First-principles data

| Formula | Symmetry | Method | Result |
|---|---|---|---|
| K4NaNb3O10 | Cm | at 0 K, r2SCAN | largest linear electro-optic coefficient at constant strain 14.89 pm/V; max. n³r^S 88.8 pm/V; clamped n³r/ε in the optimal direction (ε parallel to the applied field) 3.44 pm/V |
| matlockite-type SrClF | P4/nmm, #129 | r2SCAN | coherence fraction κ$_{C}$/(κ$_{P}$ + κ$_{C}$) at 300 K from r2SCAN BTE calculations 5 %; lattice thermal conductivity anisotropy ratio κ$_{max}$/κ$_{min}$ at 300 K (BTE, r2SCAN) 1.88; lattice thermal conductivity along the least conductive direction at 300 K (BTE, r2SCAN) 2.05 W m⁻¹ K⁻¹; mean relative phonon linewidth at 300 K (BTE, r2SCAN) 2.3 %; largest eigenvalue of κ$_{lat}$ (r2SCAN, phonon BTE, T = 300 K) 3.86 W m⁻¹ K⁻¹; Λ$_{50}$ at 300 K (phonon BTE, r2SCAN) 8.7 nm |
| AuCs$_{3}$Ge$_{4}$ | Pmmn, #59 | r2SCAN | magnetization M 0.00 μB per atom |
| hexagonal La$_{2}$O$_{2}$S | - | r2SCAN | hole effective mass in the heaviest direction 3.11 m_0; m*$_{DOS}$,h 3.58 m_0; separation ΔE between the top valence band and the next lower band at the hole band edge 0.00 eV; smallest energy separation to the next band among states near the valence band maximum 0.00 eV |